Calculated properties

* Q³ α-cristobalite SiO2(101) surface (4.9 SiOH nm⁻²), band of the bend of OH bonded to Mo and Si (one mode per cell) at the reacting site after the step Mo(CO)6 → Mo(CO)5* + CO, computational cell 1.6 nm² in area: DFT (PBEsol) (remark: not checked against measurements; the product may have lower forms; rough, from few k-points) I_IR per cell (in-plane, x + y) 170 km/mol
* H-terminated Si(001)-(2×1), band of the Si-H stretch of SiH2 bonded to two Si (the lower in wavenumber of 2 such; one mode per cell) at the reacting site before the step H* + H* → H2(g) (with one atom from each of two neighbouring top atoms that aren't dimerised (SiH-H and GeH-H); each site atom also has an outer H), computational cell 2.4 nm² in area: rev-vdW-DF2 (remark: not checked against measurements) infrared band strength per cell for out-of-plane polarisation 4.5 km/mol
* (0001) face of beta-Si3N4 carrying 6.0 NH2 sites and 6.0 NH sites per nm², band of the N-H stretch of hydrogen-bonded NH bonded to two Si (the higher in wavenumber of 2 such; one mode per cell) at the reacting site after the step N-H* + Si(nPr)Cl3 → N-Si(nPr)Cl2* + HCl, computational cell 1.5 nm² in area: rev-vdW-DF2 (remark: not checked against measurements; the product may have lower forms) infrared band strength per cell for out-of-plane polarisation 22 km/mol
* OH-terminated α-Al2O3(0001) with 15.3 bridging OH nm⁻², band of the O-C stretch of CH3 bonded to O (mixed with the bend of OH bonded to two Al and Hf; one mode per cell) at the reacting site after the step O-H* + Hf(MeCp)2Me(OMe) → O-Hf(MeCp)2(OMe)* + CH4, computational cell 1.4 nm² in area: r²SCAN+rVV10 (remark: not checked against measurements; the product may have lower forms) infrared band strength per cell for out-of-plane polarisation 40 km/mol